First-principles data

Crystal  Case  Functional  Remark  Minimum Cl-Rh distance between adsorbate Cl and surface Rh [angstrom]  Largest adsorption-induced change in Si-Cl bond length [angstrom]
SiCl4 on unpassivated, bare Rh(111)  adsorbed without dissociation, 1.01/nm²  r²SCAN+rVV10  at best metastable, as a reacted form is lower in r2SCAN+rVV10  2.75  0.012